DFT results

With DFT-r2SCAN, we obtain for ordered Cu2HgSi0.5Ge0.5S4 (Pm) (uniaxial strain ∥ [100]: -0.5%) a total energy per atom referenced to zero strain of 0.190 meV atom⁻¹ and a uniaxial stress (tension positive) of -0.617 GPa.
Calculations on ordered LiCl0.5I0.5 (I-42d) ((001) plane strained biaxially by -3%) with DFT-r2SCAN yield a total energy per atom referenced to zero strain of 3.200 meV atom⁻¹ and an avg. in-plane stress (+ = tension) of -0.691 GPa.